First-principles data

According to r²SCAN+rVV10 with HSE06 band edges, the point defect S(O) in α-lead monoxide (remark: further charges may be stable) has a (2+/0) charge transition level above the VBM of 0.21 eV and a (2+/0) charge transition level below the CBM of 1.68 eV. At the r2SCAN level, the (101) surface of SrNi2Sn2 in P4/nmm (ending in half a plane of Sr over NiSn) shows a mean in-plane tensile surface stress of 0.7 N/m.